formula; space group; system; theory; remark; E_surf [J m-2]
Co5PdNi6; Cmmm; (010) surface, 15.7 Å film; r2SCAN; -; 2.5
BaCaZn2Ge2; P-3m1; (11-20) surface, 8.7 Å thick; PBEsol; -; 0.8
Sc2RhGeSi; C2/m; (010) surface, 8.0 Å thick; r2SCAN+SOC; doubtful: it includes the strain energy of another functional's geometry; 2.0
orthorhombic Cu3Ge; -; (001) surface, 9.0 Å thick; HSE06; doubtful: it includes the strain energy of another functional's geometry; 1.0
Ag2Te3; Immm; (010) surface, 4.3 Å thick; PET-OMAD-S (machine-learned potential); -; 0.5
LaRhAgGa2; P4/nmm; (100) surface, 4.3 Å thick; r2SCAN; -; 1.1
Pb2Cd2SnSe5; R-3m; (11-20) surface, 6.3 Å film; HSE06; doubtful: it includes the strain energy of another functional's geometry; 0.4
UWC2; Pnma; (001) surface, 11.0 Å thick; r2SCAN; -; 3.2
Li5NBr2; Immm; (010) surface, 12.0 Å thick; PBEsol; -; 0.4
TiNiCuAl; F-43m; (110) surface, 4.2 Å thick; EAM (force field); -; 1.4
BiGaO3; P21/c; (001) surface, 11.3 Å film; HISS+SOC; doubtful: it includes the strain energy of another functional's geometry; 0.4
PtGaSi; P4/nmm; (100) surface, 10.3 Å thick; HSE06; doubtful: it includes the strain energy of another functional's geometry; 1.2
CaPb2Te3; P-3m1; (11-20) surface, 11.3 Å film; SOGGA; -; 0.5
Co2NiCu; I-4m2; (100) surface, 7.0 Å thick; PBEsol; -; 2.6
CaZnAs; C2/m; (010) surface, 12.6 Å film; SG4; doubtful: it includes the strain energy of another functional's geometry; 0.7
H2MnOCl2; Pnma; (100) surface, 4.4 Å film; HSE06; -; 0.2